Computed values

According to rev-vdW-DF2, the reaction Zr(CH3O)(MeCp)* → Zr(MeCp)* + CH3O* on Al-terminated D023-ZrAl3(110) has a Zr–O distance in the transition state, breaking bond of 3.01 Å, a modulus of the imaginary harmonic frequency of the transition structure on a rigid slab of 161 cm^-1, a net charge on the adsorbate at the saddle point (Bader partitioning) of -0.23 e and a ZPE(TS) − ZPE(reactant state) of -0.03 eV.